compound & space group & theory & remark & (ħω_p,a)² [eV²] & (ħω_p,c)² [eV²] \\
\hline
Ni$_{4}$W & I4/m, no. 87 & RPBE & not checked against measurements & 7.63 & 13.8 \\